Simulation summary

vdW-DF3-opt1 predicts that silicon-III (uniaxial [111] strain of -1.2%) has an energy relative to the unstrained cell of 1.313 meV/atom and a uniaxial stress, positive in tension of -1.911 GPa.

EAM (force field) predicts that Al (Fm-3m) (+3.38% shear strain between [001] and [110]) has an energy relative to the unstrained cell of 1.890 meV/atom and a shear stress of 1.089 GPa.

EAM (force field) gives Nb (Im-3m) (-1% biaxial strain in the (001) plane) an energy relative to the unstrained cell of 2.693 meV/atom and a mean in-plane stress, positive in tension of -2.445 GPa.

PET-OMAD-S+D3(BJ) (machine-learned potential) predicts that AgCl6Ta (R-3) (+1.5% (0001) biaxial strain, out-of-plane dimension fixed) has an energy relative to the unstrained cell of 1.841 meV/atom and a mean in-plane stress, positive in tension of 0.806 GPa.

LDA predicts that GaGeP (P3m1) (+4.5% [0001]/[11-20] shear strain) has an energy relative to the unstrained cell of 6.436 meV/atom and a shear stress of 2.241 GPa.

rVV10 gives InS3Sb (C2/m) (ε_biax = -1% in the (100) plane) an energy relative to the unstrained cell of 1.515 meV/atom and a mean in-plane stress, positive in tension of -0.971 GPa.

PBEsol predicts that SiSn (P63mc) (ε_biax = -1% in the (0001) plane) has an energy relative to the unstrained cell of 2.493 meV/atom and a mean in-plane stress, positive in tension of -1.507 GPa.

r2SCAN+SOC gives Ir2Pb3Sn (Pn-3m) (+4.5% [001]/[110] shear strain) (remark: doubtful) an energy relative to the unstrained cell of 3.510 meV/atom.